DFT results

Within transition-state theory on r2SCAN+rVV10, the reaction C6H13F3NSi* → C3H4F3* + C3H9NSi* at a full inhibitor layer of (dimethylamino)dimethyl(3,3,3-trifluoropropyl)silane (bound by SiMe2(C2H4CF3)(NMe2) → SiC6H13NF3* + CH3*; 1.3 per nm²) on bare W(110) (1.48 nm² cell) (remark: this method missed its lab check on layers' densities and losses; faster ways of decomposing weren't searched; the product can fall back, so it assumes a further step that takes 1 s; the products may lie far above their lowest places; with estimated vibrations) is found to have a log10 of the net rate per site in s⁻¹, ignoring competing reactions (150 °C) of -1.1, a log10 of the net rate per site in s⁻¹, ignoring competing reactions (250 °C) of -1.0, a log10 of the net rate per site in s⁻¹, ignoring competing reactions (350 °C) of -0.8 and a log10 of the net rate per site in s⁻¹, ignoring competing reactions (450 °C) of -0.8.

Within transition-state theory on ωB97M-V//r2SCAN+rVV10, the reaction [C3H7O]* + Hf(NMe2)4 → NMe2* + [C3H7O]Hf(NMe2)3 (Hf(NMe2)4 = tetrakis(dimethylamido)hafnium) at a full inhibitor layer of isopropanol (bound by iPrOH + OH* → C3H7O* + H2O; 5.0 per nm²), less one molecule per cell, on amorphous HfO2 with 6.7 OH per 100 Å² of surface (1.19 nm² supercell, gas pressure 10 Pa) (remark: not checked against measurements; an unconfirmed saddle; one patch of a glass that a learned potential made; with estimated vibrations) is found to have a log10 of the net rate per site in s⁻¹, ignoring competing reactions (150 °C) of -32.4, a log10 of the net rate per site in s⁻¹, ignoring competing reactions (250 °C) of -27.7 and a log10 of the net rate per site in s⁻¹, ignoring competing reactions (350 °C) of -24.5.

The reaction Ru(chd)(CO)3 → RuC8H7O2* + H* + CO* (in which further bonds part too; Ru(chd)(CO)3 = tricarbonyl(1,3-cyclohexadiene)ruthenium) on bare copper(111) (0.88 nm² supercell, gas pressure 10 Pa) was studied in transition-state theory on rev-vdW-DF2//r2SCAN+rVV10 (remark: this method missed its lab check on sticking probabilities; a lower, reacted state exists; assumes that the H is carried off; other bonds change too), where its log10 of the net rate per site in s⁻¹, ignoring competing reactions (150 °C) equals -7.4, its log10 of the net rate per site in s⁻¹, ignoring competing reactions (250 °C) equals -6.3, its log10 of the net rate per site in s⁻¹, ignoring competing reactions (350 °C) equals -5.5 and its log10 of the net rate per site in s⁻¹, ignoring competing reactions (450 °C) equals -4.9.

The reaction Hf(NMe2)4 → C8H23HfN4* + H* (by C-H scission; Hf(NMe2)4 = tetrakis(dimethylamido)hafnium) at a full inhibitor layer of aniline (bound by aniline → C6H6N* + ½ H2; 3.3 per nm²), less one molecule per cell, on bare Ru(10-10) (0.92 nm² cell, gas at 10 Pa) was studied in transition-state theory on rev-vdW-DF2//r2SCAN+rVV10 (remark: not checked against measurements; assumes that the H is carried off; crowded by its periodic images; its electronic state is in doubt; r2SCAN+rVV10's magnetism here may be an artefact; with estimated vibrations), where its log10 of the net rate per site in s⁻¹, ignoring competing reactions (150 °C) equals -2.4, its log10 of the net rate per site in s⁻¹, ignoring competing reactions (250 °C) equals -3.3 and its log10 of the net rate per site in s⁻¹, ignoring competing reactions (350 °C) equals -3.9.

The reaction Mo(NtBu)2(NMe2)2 → Mo(NtBu)2(NMe2)* + NMe2* (Mo(NtBu)2(NMe2)2 = bis(tert-butylimido)bis(dimethylamido)molybdenum) on native cobalt oxide, modelled as wurtzite CoO(0001) with 5.7 bridging OH/nm² (1.40 nm² supercell, gas pressure 10 Pa) was studied in transition-state theory on HSE06-D3(BJ)//r2SCAN+rVV10 (remark: r2SCAN+rVV10 missed its lab check on sticking probabilities; a lower path may exist; the product can fall back, so it assumes a further step that takes 1 s; with estimated vibrations), where its log10 of the net rate per site in s⁻¹, ignoring competing reactions (150 °C) equals -3.2, its log10 of the net rate per site in s⁻¹, ignoring competing reactions (250 °C) equals -6.3, its log10 of the net rate per site in s⁻¹, ignoring competing reactions (350 °C) equals -8.4 and its log10 of the net rate per site in s⁻¹, ignoring competing reactions (450 °C) equals -9.9.

Within transition-state theory on optB88-vdW//r2SCAN+rVV10, the reaction MoOCl4 → MoOCl3* + Cl* on bare rhodium(111) (0.99 nm² supercell, gas pressure 10 Pa) (remark: r2SCAN+rVV10 missed its lab check on sticking probabilities; a lower, reacted state exists; an upper limit; its electronic state is in doubt; no saddle was found; r2SCAN+rVV10's magnetism here may be an artefact) is found to have a log10 of the net rate per site in s⁻¹, ignoring competing reactions (150 °C) of 4.2, a log10 of the net rate per site in s⁻¹, ignoring competing reactions (250 °C) of 4.2, a log10 of the net rate per site in s⁻¹, ignoring competing reactions (350 °C) of 4.1 and a log10 of the net rate per site in s⁻¹, ignoring competing reactions (450 °C) of 4.1.

The reaction O-[C3H9Si]* + TiBr4 → O-TiBr3* + [C3H9Si]Br at a full inhibitor layer of (dimethylamino)trimethylsilane (bound by SiMe3(NMe2) + H* → SiC3H9* + C2H7N; 2.8 per nm²), less one molecule per cell, on amorphous SiO2 with 4.1 OH per 100 Å² of surface (1.45 nm² supercell, gas pressure 10 Pa) was studied in transition-state theory on r2SCAN+rVV10 (remark: not checked against measurements; one patch of a glass that a learned potential made; the slab has a lower form; with estimated vibrations), where its log10 of the net rate per site in s⁻¹, ignoring competing reactions (250 °C) equals -14.3, its log10 of the net rate per site in s⁻¹, ignoring competing reactions (400 °C) equals -11.2 and its log10 of the net rate per site in s⁻¹, ignoring competing reactions (550 °C) equals -9.2.

Within transition-state theory on rev-vdW-DF2//r2SCAN+rVV10, the reaction MoF6 → MoF4* + F* + F* at a full inhibitor layer of acetic acid (bound by AcOH → C2H3O* + O* + ½ H2; 3.9 per nm²) on bare molybdenum(110) (1.54 nm² supercell, gas pressure 10 Pa) (remark: not checked against measurements; the adsorbed precursor is ionized, so this holds only at about one per cell; the product can fall back, so it assumes a further step that takes 1 s; with estimated vibrations) is found to have a log10 of the net rate per site in s⁻¹, ignoring competing reactions (250 °C) of 0.7, a log10 of the net rate per site in s⁻¹, ignoring competing reactions (400 °C) of -2.3 and a log10 of the net rate per site in s⁻¹, ignoring competing reactions (550 °C) of -4.1.